gas-phase reaction e + AlH₂(OH) → OH⁺ + AlH₂ + 2e by B2GP-PLYP-D3(BJ)//ωB97X-D3(BJ) (remark: not checked against measurements) => minimum energy thermochemically required for the reaction at 0 K 18.46 eV
0.25 ML O(hcp)/Ru(0001)-(2×2), N atom (bonded to N and O) of intact adsorbed N2O, adsorbate coverage of 0.99 per nm² by PBEsol ΔSCF on r²SCAN+rVV10 geometries (remark: not checked against measurements; at best metastable, as a reacted form is lower) => core-level N 1s binding-energy shift (relative to N bonded to N and O in gaseous N2O, after adding the adsorbate-free surface's work function) -4.40 eV
O segregant at the Al-terminated Mo(110)/α-Al₂O₃(0001) coincidence interface, lowest-energy site, one solute atom per 0.77 nm², 11:4 surface unit cell match, twist angle 7.1°, Al₂O₃ strain 2.4% and -3.9% by r²SCAN (remark: an idealized interface, with no sites tried inside the Al2O3) => distance between the oxygen solute and its closest aluminum neighbor 1.81 Å, distance between the oxygen solute and its closest molybdenum neighbor 2.04 Å, Bader partial charge of the O impurity atom -1.39 e, Voronoi volume V_V of solute O 13.3 Å³
Si-terminated fluorite NiSi2(111) / 4 atomic planes of hcp Ru(0001) / Si-terminated fluorite NiSi2(111) junction, bottom/middle/top, surface cell ratio 7:13:7, ε_max = 2.2%, in-plane rotation of close-packed rows between adjacent crystals 5° (lower interface), 5° (upper interface), leads co-oriented by RPBE (remark: the same calculation in r2SCAN missed its lab check; an idealized interface) => W_adh between Ru and the upper NiSi₂ slab 2.97 J m⁻²
the reaction Co(PF3)4* → Co(PF3)3* + PF3* on Si-terminated CoSi2(111) by harmonic transition-state theory on r²SCAN+rVV10//rev-vdW-DF2 (remark: the same calculation in rev-vdW-DF2 missed its lab check on barriers; the surface itself rearranges; the saddle is mainly another motion than the bond's breaking) => log10 of the forward rate constant in s⁻¹ at 200 °C 11.4, log10 of the forward rate constant in s⁻¹ at 300 °C 11.5, log10 of the forward rate constant in s⁻¹ at 400 °C 11.6
single platinum adatom on a suspended pristine graphene membrane by rev-vdW-DF2 on r²SCAN+rVV10 geometries (remark: not checked against measurements) => ΔE‡ for passage through the sheet, relative to the landing site 8.66 eV
beta-Si₃N₄, point defect Rh_Si, spin-polarized, total moment 0 μB at charge state +1 and 1 μB at charge state 0 by r²SCAN => generalized coordinate change ΔQ, charge states +1/0 1.44 amu^½ Å, largest shift in atomic position between the relaxed +1 and 0 charge states 0.11 Å
bare a-InGaZnO₄, C atom (bonded to O, and to O and Ga of the surface) of intact adsorbed CO, adsorbate coverage of 0.86 per nm² by r²SCAN ΔSCF on r²SCAN+rVV10 geometries (remark: not checked against measurements; one small patch, and a learned potential made the glass; a bond of the surface opens) => chemical shift ΔE_b of the carbon 1s binding energy relative to carbon bonded to oxygen in CO vapour -3.41 eV, initial-state contribution to the C 1s core-level shift relative to C bonded to O in gas-phase CO 0.71 eV, electronic relaxation part of the carbon 1s XPS shift, referenced to C attached to O in CO vapour -4.12 eV
gaseous Y(tBu)Cl2, name: (tert-butyl)dichloroyttrium by ωB97X-D3(BJ) => Y Hirshfeld charge 0.76 e, t-butyl Hirshfeld charge -0.10 e, Hirshfeld (stockholder) charge of each Cl atom -0.33 e
(2×1)-reconstructed Si(100) carrying one H on every dimer atom, etch step H2O2(g) → H2O (near the surface, with no covalent bond to it) + O (on the site's own Si and its neighbour Si), with the surface's Si-Si parted (the first reaction of H2O2 near the Si-Si back bond of (*O)(*Si)(*SiH)SiH; O inserted in one of its back bonds), 1.18 nm² slab cell by RPBE//r²SCAN+rVV10 (remark: r2SCAN+rVV10 missed its lab check on barriers; another bond may react more easily) => barrier height measured from the adsorbed state 0.48 eV, ΔE_TS (relative to the separated reactants) 0.56 eV, barrier height for the reverse reaction 5.43 eV, max_(i<j) (E_j − E_i) along the reaction path 0.56 eV
gas-phase reaction Li(dmamp) → Li + dmamp, dmamp: 1-dimethylamino-2-methyl-2-propoxo by a collision-limit estimate on r²SCAN-D4//PBE0-D3(BJ) (remark: not checked against measurements) => log10 of the upper-bound first-order rate constant (s⁻¹) in the high-pressure limit at 200 °C -23.1, log10 of the upper-bound first-order rate constant (s⁻¹) in the high-pressure limit at 300 °C -16.1, log10 of the upper-bound first-order rate constant (s⁻¹) in the high-pressure limit at 400 °C -11.1
free-standing α-Al₂O₃(011̄2) slab (corundum, R3̄c) with 3 cation layers, indices based on a 4.8 × 4.8 × 13.0 Å unit cell, bare surfaces by r²SCAN+rVV10 (remark: not checked against measurements) => avg. bond length (cation layer no. 1 from the higher-vacuum-level surface) 1.782 Å, avg. bond length (cation layer no. 2 from the higher-vacuum-level surface) 1.897 Å, avg. bond length (cation layer no. 3 from the higher-vacuum-level surface) 1.848 Å